First-principles data

crystal; space group; theory; result
AgAuF4 (silver tetrafluoroaurate); Immm; r²SCAN + SOC; "spin splitting of the valence band 0.00 meV; k-linear spin-splitting coefficient of the valence band 0.00 eV Å; CB spin splitting 0.00 meV; spin-splitting strength α in the conduction band 0.00 eV Å"
TlSrGaF6; P312; r²SCAN + SOC; "spin splitting of the valence band 1 meV; CB spin splitting 7 meV; spin-splitting strength α in the conduction band 0.13 eV Å"
SrCu2SnSe4; I222; r²SCAN + SOC; "spin splitting of the valence band 0.00 meV; k-linear spin-splitting coefficient of the valence band 0.11 eV Å; CB spin splitting 0.00 meV; spin-splitting strength α in the conduction band 0.13 eV Å"
VCl5 (vanadium(V) chloride); P-1; r²SCAN + SOC; "spin splitting of the valence band 0.00 meV; k-linear spin-splitting coefficient of the valence band 0.00 eV Å; CB spin splitting 0.00 meV; spin-splitting strength α in the conduction band 0.00 eV Å"
Ag2AlF6K; R-3; r²SCAN + SOC; "spin splitting of the valence band 0.00 meV; k-linear spin-splitting coefficient of the valence band 0.00 eV Å; CB spin splitting 0.00 meV; spin-splitting strength α in the conduction band 0.00 eV Å"
C8H3ClO3; P-1; r²SCAN + SOC; "spin splitting of the valence band 0.00 meV; k-linear spin-splitting coefficient of the valence band 0.00 eV Å; CB spin splitting 0.00 meV; spin-splitting strength α in the conduction band 0.00 eV Å"
CsPtRbS2; Imm2; r²SCAN + SOC; "spin splitting of the valence band 0.00 meV; CB spin splitting 6 meV"
La2AgGaS5; Cmc21; r²SCAN + SOC; "spin splitting of the valence band 41 meV; CB spin splitting 0.00 meV"
Cs2LiIrBr6; P-3m1; r²SCAN + SOC; "spin splitting of the valence band 0.00 meV; k-linear spin-splitting coefficient of the valence band 0.00 eV Å; CB spin splitting 0.00 meV; spin-splitting strength α in the conduction band 0.00 eV Å"
C15H11FO; P-1; r²SCAN + SOC; "spin splitting of the valence band 0.00 meV; k-linear spin-splitting coefficient of the valence band 0.00 eV Å; CB spin splitting 0.00 meV; spin-splitting strength α in the conduction band 0.00 eV Å"
AsBiSe3; R3m; r²SCAN + SOC; "spin splitting of the valence band 110 meV; k-linear spin-splitting coefficient of the valence band 1.4 eV Å; CB spin splitting 110 meV; spin-splitting strength α in the conduction band 1.9 eV Å"
C8H9ClO2; Pnma; r²SCAN + SOC; "spin splitting of the valence band 0.00 meV; k-linear spin-splitting coefficient of the valence band 0.00 eV Å; CB spin splitting 0.00 meV; spin-splitting strength α in the conduction band 0.00 eV Å"
Bi5LaO9; Cm; r²SCAN + SOC; "spin splitting of the valence band 0.00 meV; CB spin splitting 23 meV; spin-splitting strength α in the conduction band 0.12 eV Å"
Na4US5; I4/m; r²SCAN + SOC; "spin splitting of the valence band 0.00 meV; k-linear spin-splitting coefficient of the valence band 0.00 eV Å; CB spin splitting 0.00 meV; spin-splitting strength α in the conduction band 0.00 eV Å"
CuF4Li; C2/m; r²SCAN + SOC; "spin splitting of the valence band 0.00 meV; k-linear spin-splitting coefficient of the valence band 0.00 eV Å; CB spin splitting 0.00 meV; spin-splitting strength α in the conduction band 0.00 eV Å"
NaSScSe; R3m; r²SCAN + SOC; "spin splitting of the valence band 0.00 meV; CB spin splitting 0.00 meV"